First-principles data

Calculations on Ta6Mo (10-10) in R-3, no. 148 (10.5 Å thick film) with r2SCAN yield a work function of 4.36 eV.
Calculations on the (010) surface of CaNi2In2 in C2/m (9.9 Å film) with r2SCAN yield a work function of 3.82 eV.